Compound & Symmetry & System & Functional & WF [eV] & experimental value \\
\hline
BaIrIn$_4$ (101) & #51 & In termination above Ba & r2SCAN & 3.5 & - \\
TlCrTe$_2$ (10-11) & #164 & a half-occupied layer of Te termination above a half-occupied layer of Cr, a half-occupied layer of Te and Tl & r2SCAN+rVV10 & 4.7 & - \\
half-Heusler TiCoAs (100) & #216 & a half-occupied layer of Co termination above TiAs & r2SCAN & 3.5 & - \\
Mg(NO$_3$)$_3$ (100) & #9 & O termination above O and N & r2SCAN & 7.9 & - \\
WAlB & Cmcm & (110) surface, ending in half a plane of Al over W & r2SCAN & 4.5 & - \\
(111) filled skutterudite NdFe₄Sb₁₂ surface & - & terminated by 3 Sb (out of NdSb₆) over 3 Sb, 4 Fe, 3 Sb, NdSb₆ and 3 Sb & r2SCAN & 4.6 & - \\
EuAuIn$_2$ (001) & #63 & a half-occupied layer of In termination above In & r2SCAN & 4.2 & - \\
V$_{12}$O$_{29}$ (601) & #12 & O (out of VO) termination above a half-occupied layer of O, VO, 3 O (out of 7 O), V, a half-occupied layer of O, V (out of VO), V, O, VO, O, 2 O (out of VO$_3$), 2 O, VO$_3$ and VO & r2SCAN & 6.5 & - \\
cubic zirconium trialuminide (100) & - & ZrAl termination above 2 Al & r2SCAN & 4.1 & ZrAl3 (phase not stated): work function = 3.31 eV (1400 K, approximate) \\
(101)-oriented FeMoO₆Sr₂ surface & I4/m & top layer half a plane of Fe, then O & r2SCAN & 3.3 & - \\
C15 HfCo$_2$ (110) & #227 & a half-occupied layer of Co termination above HfCo & r2SCAN & 4.2 & - \\
shandite Ni$_3$Sn$_2$S$_2$ (10-11) & - & a half-occupied layer of NiSn termination above S & r2SCAN & 4.7 & - \\
Cu$_3$Al (111) & #123 & Cu$_3$Al termination above Cu$_3$Al & r2SCAN & 4.9 & - \\
Sc$_2$Fe$_3$Si$_5$ (110) & #128 & Sc termination above Si & r2SCAN & 3.8 & - \\
L12 LuAl3 & Pm-3m & (110) surface, ending in LuAl over 2 Al & r2SCAN & 3.5 & - \\
Zr$_2$Se (010) & #58 & Se (out of ZrSe) termination above Zr, Zr (out of ZrSe), Se, Zr, Zr$_2$Se, Zr, Zr, Zr$_2$Se, Zr, Se, ZrSe, Zr, Zr, ZrSe and Se & r2SCAN & 3.5 & - \\